Calculated properties

Task: estimate the DFT (PBEsol) result for a gallium atom occupying a silicon lattice site in wurtz-stannite Cu2MnSiSe4 (1 in 4).
Answer: energy of substitution -0.39 eV

Q: What does DFT-LDA give for a palladium atom occupying a vanadium lattice site in spinel Mg2VO4 (1 in 4) (remark: doubtful: it includes the strain energy of another functional's geometry)?
A: The energy of substitution is 6.46 eV.

Q: What does DFT (PBEsol) give for a titanium atom occupying a niobium lattice site in Nb2Pd [Fmmm] (1 in 18)?
A: The energy of substitution is -0.11 eV.

Task: estimate the DFT (PBEsol) result for an yttrium atom occupying a scandium lattice site (site 1 of 3) in Sc3In3AlN7 [R3m] (1 in 9).
Answer: energy of substitution 0.77 eV